crystal	system	functional	remark	Bader charge of the reacting Ta atom at the transition state [e]	Bader charge of the reacting H atom at the transition state [e]
a-Ta2O5 (4.7 OH/nm²)	reaction C4H12NOSi* + H* → C4H13NOSi at a full inhibitor layer of bis(dimethylamino)dimethylsilane (bound by SiMe2(NMe2)2 + H* → SiC4H12N* + C2H7N; 3.1 per nm²), slab cell with a surface area of 1.27 nm²	r2SCAN+rVV10	one patch of a glass that a learned potential made; the slab has a lower form	3.07	0.65